Computed values

Formula, Space group, Method, Volume [Å³ per atom]
Cu2RhTi, I4/mmm, r2SCAN+rVV10, 12.8
TbOs2, P63/mmc, r²SCAN, 17.9
SnGa4Sb2Se, I-42m, r²SCAN, 27.9
ZnHf4N2, R-3m, r²SCAN, 15.4